First-principles data

At the rev-vdW-DF2 level, adsorbed SiH$_{3}$Cl on the Si-terminated (111) surface of C54-phase TiSi$_{2}$ at a CH$_{3}$ precoverage of 10.3 nm⁻² (slab area 1.36 × 10⁻¹⁴ cm² per cell) (remark: the surface itself rearranges; the layer rearranges into a lower form than its reference; the layer has a lower arrangement that the search missed; may include a further rebuilding of the surface) shows a Si-H bond length within the adsorbate of 1.49 Å and a Si-Cl bond length within the adsorbate of 2.08 Å.
At the rev-vdW-DF2 level, SiHOC(CF3)(CHC(CF3)(O)) adsorbed on Ir(100) shows a Si-H bond length within the adsorbate of 1.49 Å and a longest C-F bond length within the adsorbate of 1.36 Å.
According to rev-vdW-DF2, SiH3Cl adsorbed on Ni/Si-terminated NiSi(111) precovered with 1.9 acac per nm² (1.54 nm² cell, acac: acetylacetonate) has a Si-H bond length within the adsorbate of 1.49 Å and a Si-Cl bond length within the adsorbate of 2.09 Å.